Computed values

| crystal | space group | case | functional | mean outward shift of the defect site's first shell of neighbours [Å] | largest shift of a host atom [Å] |
|---|---|---|---|---|---|
| NaCaLaF6 | P3 | neutral F vacancy (next to 2 Ca, 8 F, 1 La and 1 Na), 27-atom cell | DFT-HSE06 | 0.011 | 0.076 |